According to RPBE ΔSCF on r²SCAN+rVV10 geometries, a Cl atom (bonded to W; Cl-W 2.30 Å) of intact adsorbed WOCl4 on (2×2)-O_fcc/Ir(111) at θ_O = 0.25 (coverage 0.98 per nm²) (remark: its lab check passed, but had no case like this; partly dissociated, with a bond stretched by over 18%; at best metastable, as a reacted form is lower; a bond of the surface opens) has a Cl 2p3/2 core-level binding energy relative to E<sub>F</sub> (calibrated against one experimental peak) of 197.74 eV.